Computed values

* gaseous Al(PH3)⁺, singlet, cation of: (phosphine)aluminium: ωB97X-D3(BJ) ZPVE 0.714 eV, lowest vibrational frequency in the harmonic approximation 222 1/cm, highest harmonic frequency 2533 1/cm
* gaseous InMe(OMe)2⁺, doublet, cation of: dimethoxo(methyl)indium: ωB97X-D3(BJ) ZPVE 3.170 eV
* gaseous InMe2(OCH2CF3)⁻, doublet, anion of: dimethyl(2,2,2-trifluoroethoxo)indium: ωB97X-D3(BJ) ZPVE 3.147 eV
* gaseous AlMe2(dmae), name: (2-dimethylaminoethoxo)dimethylaluminium: ωB97X-D3(BJ) ZPVE 5.962 eV
* gaseous Al(C5Me5)Me⁻, singlet, rearranged, anion of: methyl(pentamethylcyclopentadienyl)aluminium: ωB97X-D3(BJ) ZPVE 6.951 eV
* gaseous Rh(SiH3)⁺, doublet, rearranged, cation of: (silyl)rhodium: ωB97X-D3(BJ) ZPVE 0.634 eV, lowest vibrational frequency in the harmonic approximation 336 1/cm, highest harmonic frequency 2298 1/cm
* gaseous MoBr(CO)3⁺, triplet, cation of: bromotricarbonylmolybdenum: ωB97X-D3(BJ) ZPVE 0.675 eV, lowest vibrational frequency in the harmonic approximation 42 1/cm, highest harmonic frequency 2284 1/cm
* gaseous In(EtCp)Me2, name: (ethylcyclopentadienyl)dimethylindium: ωB97X-D3(BJ) ZPVE 5.762 eV
* gaseous La(tBu)Cl2⁺, doublet, rearranged, cation of: (tert-butyl)dichlorolanthanum: ωB97X-D3(BJ) ZPVE 3.284 eV
* gaseous IrO3⁻, triplet, anion of: iridium trioxide: ωB97X-D3(BJ) ZPVE 0.223 eV
* gaseous SH(OMe)⁻, doublet, anion of: hydrido(methoxo)sulfur: ωB97X-D3(BJ) ZPVE 1.269 eV, lowest vibrational frequency in the harmonic approximation 70 1/cm, highest harmonic frequency 2900 1/cm
* gaseous Mo(NtBu)(OH)2⁻, doublet, anion of: (tert-butylimido)dihydroxomolybdenum: ωB97X-D3(BJ) ZPVE 4.107 eV
* gaseous SiH2FCl, name: chlorofluorosilane: ωB97X-D3(BJ) ZPVE 0.598 eV, lowest vibrational frequency in the harmonic approximation 249 1/cm, highest harmonic frequency 2316 1/cm
* gaseous WF5(NEt2)⁺, doublet, cation of: (diethylamido)pentafluorotungsten: ωB97X-D3(BJ) (remark: the ion is at best metastable) ZPVE 4.152 eV
* gaseous In(iPr-fmd)2⁻, singlet, rearranged, anion of: bis(N,N'-diisopropylformamidinato)indium: ωB97X-D3(BJ) ZPVE 11.726 eV
* gaseous BH2(NEtMe)⁺, doublet, cation of: (ethylmethylamino)borane: ωB97X-D3(BJ) ZPVE 3.568 eV
* gaseous Ni(CO)3(PH3)⁺, doublet, cation of: tricarbonyl(phosphine)nickel: ωB97X-D3(BJ) ZPVE 1.365 eV
* gaseous Al(NH2)3, name: triamidoaluminium: ωB97X-D3(BJ) ZPVE 2.074 eV
* gaseous TiF4(NHMe2)⁺, doublet, in loosely held pieces, cation of: (dimethylamine)tetrafluorotitanium: ωB97X-D3(BJ) ZPVE 2.753 eV
* gaseous PH2(SiMe3), name: (trimethylsilyl)phosphine: ωB97X-D3(BJ) ZPVE 3.527 eV
* gaseous OsOCl2, name: dichlorooxoosmium: ωB97X-D3(BJ) ZPVE 0.154 eV
* gaseous Ga(SMe)3⁺, doublet, cation of: tris(methanethiolato)gallium: ωB97X-D3(BJ) ZPVE 3.202 eV
* gaseous B(tBu)Cl2, name: (tert-butyl)dichloroborane: ωB97X-D3(BJ) ZPVE 3.515 eV
* gaseous P4⁻, doublet, anion of: tetraphosphorus: ωB97X-D3(BJ) ZPVE 0.164 eV